DFT results

* ReSTe in P6$_{3}$mc, No. 186: PBE+D3(BJ) density of electronic states g(E) within roughly 0.2 eV on either side of the Fermi level 0.771 states/eV per atom